Computed values

HSE06 gives triclinic CuSb₅S₈ (P1̄) a calculated band gap of 1.49 eV.

r2SCAN gives tetragonal Cd₄Pd₅Si (P4/mmm) an energy of formation of -0.46 eV/atom.

r2SCAN gives orthorhombic Li₂NaPS₄ (Pna2₁) a volume of 22.5 Å³/atom.

r²SCAN+rVV10, from the Fermi surface gives Li4IrPdPt2 (P-6m2) a mean plasma frequency of 6.63 eV.

r2SCAN predicts that trigonal Sn₈Ir₄Mo₃ (P3̄m1) (remark: the magnetic order is undecided) has a largest atomic moment of 0.76 μB, a magnetisation of 0.06 T and a size of the spin polarisation at Fermi level of 21 %.

PET-OMAD, harmonic, on a structure that the potential relaxed and DFT didn't predicts that trigonal PbTlSrH (P3m1) (element: Sr) has a lowest optical phonon at Γ (negative if imaginary) by a learned potential of 80 cm⁻¹, a highest phonon at Γ without the LO shift by a learned potential of 878 cm⁻¹, a lowest phonon among the waves that double the cell (negative if imaginary) by a learned potential of -17 cm⁻¹, a most imaginary phonon (negative, or 0 if there is none) by a learned potential of -17 cm⁻¹ and a top of the phonon spectrum by a learned potential of 1001 cm⁻¹.

PBEsol predicts that tetragonal SnCd₂K₂P (P4mm) has a phonon-limited resistivity at 300 K along the best direction of 22.49 μΩ cm, a ratio of the highest to the lowest resistivity by direction of 32.10, a phonon-limited resistivity at 77 K by Ziman's formula of 7.38 μΩ cm, a rise of the phonon-limited resistivity with temperature at 300 K of 0.34 % per K, a Drude lifetime of the electrons at 300 K of 12.7 fs and a plasma energy in PBEsol of 3.41 eV.

r²SCAN with independent particles and HSE06's gap, where absorption reaches 1 per μm predicts that monoclinic AgYSrS₃ (C2/m) (remark: 0.86 eV above the gap) has a photon energy at which absorption reaches 1 per μm of 2.65 eV.

Boltzmann equation in r²SCAN predicts that rhombohedral Mo₂InCsO₈ (R3̄) (temperature: 300) has a mean lattice thermal conductivity in r2SCAN at 300 K of 1.1 W/(m K).

r2SCAN predicts that tetragonal Mn₂Ba₂SbAsF₂ (P4/nmm) has a density of 5.52 g/cm³, an energy above competing phases of 7 meV/atom and a cohesive energy of 4.36 eV/atom.

r2SCAN gives Li4OsH6 (R-3c) a volume of 9.0 Å³/atom.

r²SCAN+rVV10 predicts that hexagonal AgNbLi₂B₄ (P6̄m2) has a density of 4.96 g/cm³, an energy above competing phases of -8 meV/atom, a cohesive energy of 5.26 eV/atom and a states at Fermi level of 0.16 per eV per atom.

r2SCAN gives tetragonal Ca₄GeSeS₄ (I4) an energy of formation of -1.96 eV/atom.

r²SCAN, of the electrons alone, at long wavelengths predicts that orthorhombic MoV₂O₈ (Pmmn) has a refractive index of 2.348 and a birefringence of 0.612.

r²SCAN+rVV10 gives rhombohedral RaLiBr₃ (R3̄c) a static permittivity of 14.0.

r²SCAN+rVV10 predicts that hexagonal CuAs (P6₃/mmc) has a net moment of 0.00 μB/atom.

r²SCAN+rVV10 predicts that monoclinic Pb₃CN₂S₂ (C2/m) (gap: HSE06, wavelength: 589, thickness: 500) has a calculated Kane energy of the transition across the least direct gap of 1.47 eV.

r²SCAN+rVV10 predicts that K2AuC6 (P-3m1) has a plasmonic quality −ε1/ε2 at 633 nm of 0.00.

r²SCAN+D3 gives monoclinic H₂F₅N (Cm) an energy of formation of -1.08 eV/atom.

r2SCAN predicts that Cu2SiSeS2 (Imm2) has a density of 4.46 g/cm³, an energy above competing phases of 3 meV/atom and a cohesive energy of 3.97 eV/atom.

r²SCAN+rVV10 gives cubic PbPdBa (P2₁3) a net moment of 0.00 μB/atom.

r2SCAN gives monoclinic Sn₂Sr₃N₂ (P2₁/m) a density of 4.99 g/cm³, an energy above competing phases of 22 meV/atom, a cohesive energy of 3.78 eV/atom and a states at Fermi level of 0.19 per eV per atom.

r²SCAN, from the optical spectrum gives tetragonal SnSc (I4₁/amd) a plasma energy of the free electrons of 3.11 eV.

r²SCAN, from the optical spectrum gives tetragonal Ru₂YGe₂ (I4/mmm) a plasma energy of the free electrons of 4.32 eV.